Calculated properties

At the HSE06 (partly with r2SCAN force constants) + T-matrix and Boltzmann transport level, a substitutional Cd impurity at the In site (Cd_In) in bixbyite diindium trioxide (indium site of C2 point symmetry, charge q = -1, scattering from mobile carriers omitted, [defect] = 1 × 10²⁶ m⁻³) (remark: the same calculation in r2SCAN missed its lab check on dopants that give free carriers) shows a mean phonon-defect scattering rate from the mass change alone (0.5 THz) of 6.4e-06 ns⁻¹, a mean phonon-defect scattering rate from the mass change alone (1 THz) of 0.00010 ns⁻¹, a mean phonon-defect scattering rate from the mass change alone (1.5 THz) of 0.00057 ns⁻¹, a mean phonon-defect scattering rate from the mass change alone (2 THz) of 0.0020 ns⁻¹, a mean phonon-defect scattering rate from the mass change alone (3 THz) of 0.016 ns⁻¹ and a mean phonon-defect scattering rate from the mass change alone (4 THz) of 0.057 ns⁻¹.
According to rev-vdW-DF2//r2SCAN+rVV10, the etch step (*Ge)2Ge(OH)2 + H2O(g) + NH3(g) → (*Ge)Ge(OH)3 + *GeH + NH3(g) (H2O breaking the Ge-Ge back bond, with NH3 as the proton's relay; once the site has reacted with 1 H2O) on H-terminated Ge(111) (one H per surface Ge atom) (1.25 nm² surface cell) (remark: not checked against measurements) has a co-adsorption energy of both molecules before reaction (negative if bound) of -0.94 eV, a reaction energy (from the separated reactants to the separated products) of 0.28 eV, a reaction energy (from the separated reactants to the adsorbed products, before desorption) of 0.09 eV and a desorption energy of the gaseous product of 0.20 eV.
At the LAK on r2SCAN geometries level, 3C-SiC (space group F-43m) doped with 3.0×10²¹ cm⁻³ Se occupying 6.25% of the C sites (periodically repeated neutral dopants, lattice constants fixed at the undoped r2SCAN values, no SOC) (remark: not checked against measurements) shows a shift of the valence band edge on doping (aligned at the host's cores) of -0.134 eV, a spectral weight kept by the valence band edge of 97 %, a share of the valence band edge on Se of 7.9 %, a shift of the conduction band edge on doping (aligned at the host's cores) of -0.448 eV, a spectral weight kept by the conduction band edge of 98 % and a share of the conduction band edge on Se of 4.5 %.
At the RPBE//rev-vdW-DF2 level, OC(O)CC(O)O adsorbed on Pt(111) (remark: the same calculation in rev-vdW-DF2 missed its lab check) shows a formation energy (against H2O(g), CH4(g) and H2(g)) of 8.41 eV.
At the G0W0@ωB97X-D3(BJ)//ωB97X-D3(BJ) level, gaseous ClCO (name: chloroformyl radical) (remark: not checked against measurements) shows a binding energy of occupied level 1 (counted from the highest, with levels of like energy grouped) of 10.2 eV, a binding energy of occupied level 2 (counted from the highest, with levels of like energy grouped) of 12.8 eV, a binding energy of occupied level 3 (counted from the highest, with levels of like energy grouped) of 13.0 eV, a binding energy of occupied level 4 (counted from the highest, with levels of like energy grouped) of 15.4 eV, a binding energy of occupied level 5 (counted from the highest, with levels of like energy grouped) of 16.5 eV and a binding energy of occupied level 6 (counted from the highest, with levels of like energy grouped) of 17.0 eV.
At the HISS level, interstitial Fe in monoclinic HfO2 (P21/c) (net spin 4 μB at charge +2 and 3 μB at charge +1) (remark: the host also self-traps holes; such barriers missed their lab check, and real ones can be far lower) shows a classical capture barrier from the configuration-coordinate curves (hole capture at charge +1) of 2.32 eV and a Marcus capture barrier (hole capture at charge +1) of 2.36 eV.
According to r2SCAN, a substitutional Ge impurity at the Y site neighboring a substitutional F impurity at the O site (Ge_Y–F_O) in C-type yttrium sesquioxide (charge state 0, at the Y site with 6 O neighbors at 2.28 Å) (remark: such values missed their lab check, which had only other elements) has an initial-state Y 3d binding-energy shift from the perfect crystal (one atom 2.8 Å from the defect's centre) of 0.12 eV, an initial-state Y 3d binding-energy shift from the perfect crystal (one atom 2.9 Å from the defect's centre) of 0.03 eV, an initial-state Y 3d binding-energy shift from the perfect crystal (one atom 3.1 Å from the defect's centre) of 0.19 eV, an initial-state Y 3d binding-energy shift from the perfect crystal (one atom 4.3 Å from the defect's centre) of -0.20 eV, an initial-state Y 3d binding-energy shift from the perfect crystal (one atom 4.5 Å from the defect's centre, the lower in value of 2 sorts there) of -0.18 eV and an initial-state Y 3d binding-energy shift from the perfect crystal (mean over 2 atoms 4.5 Å from the defect's centre, the higher in value of 2 sorts there) of 0.04 eV.
According to r2SCAN on HSE06 geometries, a substitutional S impurity at the N site neighboring a substitutional Cd impurity at the Ga site (S_N–Cd_Ga) in hexagonal gallium mononitride (charge +1, spin 1/2, about C1 symmetry, nucleus: Ga with 4 N at 1.94 Å, 1.94 Å from the atom with the most spin) (remark: the isotropic part lacks core polarization; in a test radical the isotropic part was over 25% off the all-electron value) has an isotropic ⁶⁹Ga hyperfine coupling a of -70.4 MHz and an axial ⁶⁹Ga hyperfine coupling b (A∥ = a + 2b) of 1.70 MHz.
According to rev-vdW-DF2, an ordered monolayer of the phosphonic acid C11H26NO3P (R-PO(OH)2 → RPO3H* + H*, R = 11-aminoundecyl, H* on a surface anion) on uncovered (10-10) surface of hexagonal wurtzite-type ZnO (packing density 2.39 molecules/nm², 2 per supercell) (remark: this kind of calculation missed its lab check; such tilts were far too large; protons moved, so the layer isn't quite the equation's product) has a mean tilt of the tails from the surface normal of 63.5 degrees.
At the r2SCAN+rVV10 level, the etch step (*O)3Si(NH2) + H2O(g) → (*O)2Si(NH2)(OH) + *OH (H2O breaking the Si-O back bond) on hydroxylated α-cristobalite SiO2(101) (4.9 OH/nm², single silanols) (1.63 nm² surface cell) (remark: this method missed its lab check on barriers) shows an activation barrier (from the adsorbed state) of 1.77 eV.
According to harmonic transition-state theory on optB88-vdW//rev-vdW-DF2, the reaction TiCp2* + H* → Ti(Cp)* + CpH* on Si/Ti-terminated C54-TiSi2(131) (axes a < b < c) (remark: the same calculation in rev-vdW-DF2 missed its lab check on barriers; an adsorbate's ring lies on the surface, and has nearly left its metal; only an estimate, as no saddle converged) has a log10 of the forward rate constant in s⁻¹ (200 °C, per site at unit coverages) of -7.4, a log10 of the forward rate constant in s⁻¹ (300 °C, per site at unit coverages) of -3.7 and a log10 of the forward rate constant in s⁻¹ (400 °C, per site at unit coverages) of -1.1.
According to r2SCAN+rVV10, one HF molecule on free-standing graphene with a four-atom hole (one C and its three neighbours) (remark: r2SCAN+rVV10 missed its lab check on the few such cases measured) has an energy relative to the free gas (at the transition state for passing through) of 1.83 eV and an adsorption energy (in its physisorption well, negative if bound) of -0.216 eV.
At the PBEsol + Landauer transport level, F at the Σ11 (113)[1-10] symmetric tilt grain boundary in fcc Al (substituting for Al, 1.08 solute atoms per nm²) (remark: the same calculation in r2SCAN missed its lab check on pure metals' clean boundaries; may not be converged) shows a specific resistance added to the clean boundary's of 0.062 fΩ m², a specific resistance of 0.352 fΩ m², a mean electron reflection probability of 34.8 % and a Landauer conductance per area of 0.9888 ×10¹⁵ S/m².
At the r2SCAN+rVV10//rev-vdW-DF2 level, the loss of one H atom from adsorbed CH3CHCH to the Al/Ru-terminated RuAl(110) surface, leaving CH3CCH* and H* (remark: the same calculation in rev-vdW-DF2 missed its lab check; the saddle is mainly another motion than the bond's breaking; the slab's lower magnetic state isn't used) shows an activation barrier from the adsorbed reactant of 0.34 eV.
According to RPBE//rev-vdW-DF2, the reaction HCOOH* → HCO* + OH* on Rh(111) precovered with 2.5 Me-amd per nm² (1.57 nm² cell, Me-amd: N,N'-dimethylacetamidinate) (remark: the barrier may be too high, as the path starts above the reactants' lowest state) has an activation barrier from the adsorbed reactant of 1.18 eV and a reverse activation barrier from the separately adsorbed products of 0.66 eV.
At the B3LYP-D4/C-PCM level, the first transition state in the aqueous cleavage of the Si-H bond of Si(OSiH3)2(SiH3)-H (a cluster model of silicon's native oxide) by HF2⁻ (3 further explicit waters, etchant at 1 mol/L, associative path; at this point: Si-F forms and H transfer) shows a Si-H distance (bond to the leaving group) of 1.472 Å, a magnitude of the imaginary frequency of 72 cm-1, a Si-F distance (forming bond) of 2.130 Å and an angle between the forming bond and the bond to the leaving group of 80 degrees.
At the HSE06 level, P on C's site next to Ti on Si's site in 4H-SiC (P63mc) (4H polytype, charge 0, spin 1/2, on the quasi-cubic site of C and the quasi-cubic site of Si, about Cs symmetry, nucleus: Ti with 4 C at 1.97 to 2.40 Å, 1 P at 2.36 Å and 1 Si at 2.63 Å, part of the defect and with the most spin) (remark: not checked against measurements; not fully relaxed) shows a quadrupole coupling eQVzz/h of ⁴⁷Ti of -21.7 MHz and a field-gradient asymmetry η of 0.83.
At the ωB97X-D3(BJ) level, the gas-phase proton-transfer reaction SiCl3F + HCl → SiCl4 + HF shows a Si-Cl distance (new bond in the first product) of 2.02 Å, a Si-Cl Mayer bond order (new bond in the first product) of 1.25, a Hirshfeld charge on the Si in the first product of 0.34 e, a H-F distance (new bond in the second product) of 0.93 Å and a H-F Mayer bond order (new bond in the second product) of 0.97.
At the RPBE level, diffusion of the pair of substitutional O and a vacancy on N sites along the Σ3 (112)[1-10] symmetric tilt grain boundary in rock-salt TiN (remark: not checked against measurements) shows a migration barrier (along [1-10]) of 2.33 eV, a migration barrier (along [11-1]) of 3.35 eV, a migration barrier in the easiest direction minus the bulk's of -0.68 eV and a migration barrier in the easiest direction minus the bulk's, plus the segregation energy of -1.65 eV.
According to r2SCAN, Sn at the Σ3 (111)[1-10] symmetric tilt grain boundary of bcc W (0.70 nm² per solute atom) (remark: only its sign was checked against measurements) has a Rice-Wang change in the work of separation per solute atom (negative if embrittling) (solute left where the cleavage finds it) of -1.81 eV and a change in the work of separation per area (solute left where the cleavage finds it) of -0.42 J/m².
At the HISS level, a substitutional Re impurity at the Ti site (Re_Ti) in rutile titanium(IV) oxide (P42/mnm, #136) (net spin moment: 0 μB for charge +3, 1 μB for charge +2) (remark: depends on the cell's size; such barriers missed their lab check, and real ones can be far lower) shows a Marcus capture barrier (electron capture at charge +3) of 0.22 eV.
According to rev-vdW-DF2, the surface step CH2C(C)CH* → CH2CC* + CH* on aluminum/copper-terminated η2-CuAl(001), cell axes b < c < a has a C-C distance in the transition state (breaking bond) of 2.01 Å, a magnitude of the transition state's imaginary frequency (rigid slab) of 373 cm-1, a net Bader charge on the adsorbate in the transition state of -3.43 e and a zero-point correction to the forward barrier of -0.09 eV.
According to RPBE, diffusion of the interstitial N in bulk tetragonal MoSi2 (remark: the same calculation in r2SCAN missed its lab check) has a migration barrier of 0.87 eV.
According to PBEsol on r2SCAN+rVV10 geometries, a freestanding ZrO2 membrane with (001) faces and 6 cation layers, derived from the tetragonal P42/nmc polymorph (planes indexed using lattice constants 3.6, 3.6, 5.2 Å, after adsorption of 1 NH3 on each face of the 26 Å² cell) (remark: not checked against measurements; the film left that phase as it relaxed, and what it became depends on the search; sensitive to the arrangement of H) has a magnitude of the difference between its faces' vacuum levels of 0.00 eV.